Calculated properties

MgCo6As4 (P-6m2, #187) was studied in AM05, where its computed E_g equals 0.0 eV.